r²SCAN run on SrPt2InGe [P21/m] finished: magnitude of CQ(In) = 66.0 MHz, highest nuclear quadrupole resonance frequency of indium = 10.8 MHz, Vzz at the Ge nucleus = 4.65 ×10²¹ V/m², (Vxx − Vyy)/Vzz at the Ge site = 0.49, magnitude of CQ(Ge) = 22.0 MHz, highest nuclear quadrupole resonance frequency of germanium = 3.60 MHz
r²SCAN run on LiWSbO6 [Pbcn] finished: electron effective mass m* = 0.75 m_0
r²SCAN run on rhombohedral Ca2Hf7O16 [#148] finished: B/G = 1.97, longitudinal sound velocity = 6.15 km s⁻¹, transverse acoustic velocity = 3.38 km s⁻¹, average sound speed v_avg = 3.77 km s⁻¹, ΘD = 488 K, κL,min = 1.4 W/(m K)
r²SCAN run on tetragonal FeRh2Ir [#119] finished: ρλ along the worst axis = 17.1 ×10⁻¹⁶ Ω m²
r²SCAN run on tetragonal Sr2Rh3CuGa4 [#115] finished: mean Sr Bader volume = 17.8 Å^3, mean Rh Bader volume = 23.4 Å^3, mean Cu Bader volume = 16.6 Å^3, mean Ga Bader volume = 16.7 Å^3
r²SCAN+rVV10 run on tetragonal CaIn2Bi [#119] finished: R at λ = 450 nm = 68 %, R at λ = 550 nm = 72 %, R at λ = 633 nm = 76 %, R at λ = 650 nm = 76 %
r²SCAN run on orthorhombic Rh2SbAs [#31] finished: density of states at the Fermi energy including spin-orbit interaction = 0.39 per eV per atom
r²SCAN shifted to the HSE06 gap run on monoclinic Ag2PbSiF8 [#10] finished: refractive index extrapolated to infinite wavelength = 1.62, ε_inf = 2.63, 589 nm refractive index = 1.64, Δn(λ → ∞) = 0.038, Δn at 589 nm = 0.040, Abbe number = 46
r²SCAN run on Sc2ZrAg [P4/mmm] finished: average Bader charge of Sc = 1.24 e, average Bader charge of Zr = -1.03 e, average Bader charge of Ag = -1.45 e
r²SCAN+rVV10 run on rhombohedral C12H28Br12Cu6N4Pb [#148] finished: C11 = 34.9 GPa, C12 = 18.7 GPa, C13 = 13.6 GPa, C33 = 46.1 GPa, C44 = 6.0 GPa, C14 = -1.1 GPa
r²SCAN+rVV10 shifted to the HSE06 gap run on monoclinic In2Se5 [#15] finished: refractive index extrapolated to infinite wavelength = 2.82, ε_inf = 7.98, 589 nm refractive index = 3.24, Δn(λ → ∞) = 0.182, Δn at 589 nm = 0.231, direct absorption onset at α = 1 μm⁻¹ = 1.95 eV
r²SCAN shifted to the HSE06 gap + spin-orbit coupling run on orthorhombic PaO2Br [#63] finished: n (E ∥ a, λ = 589 nm) = 2.04, refractive index nb at 589 nm = 2.11, refractive index along the c axis at 589 nm = 2.20
r²SCAN+U run on cubic Ra2NiPuO6 [#225] finished: energy above the ground-state hull = 0.0 meV atom⁻¹, density ρ = 9.51 g/cc
r²SCAN run on orthorhombic Ca3Pd2Ge2 [#57] finished: enthalpy of formation = -0.84 eV atom⁻¹
r²SCAN+rVV10 run on orthorhombic Ba4SrS5 [#71] finished: shear modulus G = 27.9 GPa, elastic modulus = 70.0 GPa, Poisson's ratio ν = 0.26, density ρ = 4.19 g/cc, incompressibility K = 47.7 GPa, elastic anisotropy index Aᵁ = 0.88
r²SCAN run on orthorhombic Tm6Co2Ga [#71] finished: g(EF) = 0.63 per eV per atom
r²SCAN run on HfZr3C2Te2 [P3m1] finished: closest Hf–C contact distance = 2.33 Å, closest Zr–C contact distance = 2.36 Å, closest Hf–Te contact distance = 2.94 Å, closest Zr–Te contact distance = 2.96 Å
r²SCAN run on tetragonal Mg5InGa4 [#123] finished: spectral extent of optical hyperbolicity = 0.00 eV, interband ε2 averaged over 800–2500 nm = 26
r²SCAN run on TbNiIn [P-62m] finished: Im ε_inter at ħω = 0.5 eV = 38, Im ε_inter at ħω = 0.75 eV = 32, Im ε_inter at ħω = 1 eV = 33, Im ε_inter at ħω = 1.25 eV = 21, Im ε_inter at ħω = 1.5 eV = 20, Im ε_inter at ħω = 2 eV = 20
r²SCAN+U run on monoclinic Sr4V4O11 [#6] finished: mean Sr Bader volume = 15.7 Å^3, mean V Bader volume = 8.1 Å^3, mean O Bader volume = 12.8 Å^3
r²SCAN run on rhombohedral La(HCO2)3 [#160] finished: B/G = 2.71, longitudinal sound velocity = 5.86 km s⁻¹, transverse acoustic velocity = 2.91 km s⁻¹, average sound speed v_avg = 3.27 km s⁻¹, ΘD = 442 K, κL,min = 1.3 W/(m K)
r²SCAN run on orthorhombic AgZn2F5 [#63] finished: closest Zn–F contact distance = 1.98 Å, closest Ag–F contact distance = 2.41 Å
r²SCAN run on monoclinic Bi7Ru3O18 [#8] finished: enthalpy of formation = -1.24 eV atom⁻¹
r²SCAN run on tetragonal YSc4In5 [#123] finished: maximum spin moment within an atomic sphere = 0.36 Bohr magnetons
r²SCAN+rVV10 run on monoclinic NH4Gd(C2O4)2·H2O [#13] finished: Js = 0.37 T
r²SCAN run on cubic K4PbNp3O12 [#229], 237Np Mössbauer spectroscopy finished: Np IS vs. NpAl2 = -58 mm/s
r²SCAN+rVV10 run on monoclinic Tl3Sn2TaS6 [#12] finished: mean Tl Bader volume = 28.7 Å^3, mean Sn Bader volume = 20.7 Å^3, mean Ta Bader volume = 12.7 Å^3, mean S Bader volume = 25.7 Å^3
r²SCAN+rVV10 run on KAgBiCl6 [C2] finished: enthalpy of formation = -1.24 eV atom⁻¹
HSE06 run on triclinic Na6Cu9(PO4)8 [#2] finished: largest magnitude of the magnetisation integrated over one Cu-centred atomic sphere = 0.78 Bohr magnetons
r²SCAN+rVV10 run on orthorhombic Cs2CoFeS4 [#70] finished: enthalpy of formation = -0.97 eV atom⁻¹
r²SCAN+rVV10 run on Y2ZrSb3 [I4/mmm] finished: g(EF) = 0.33 per eV per atom
r²SCAN run on tetragonal Zn2SnSiN4 [#82] finished: shear modulus G = 92.4 GPa, elastic modulus = 237 GPa, Poisson's ratio ν = 0.28, density ρ = 5.89 g/cc, incompressibility K = 180 GPa, elastic anisotropy index Aᵁ = 0.92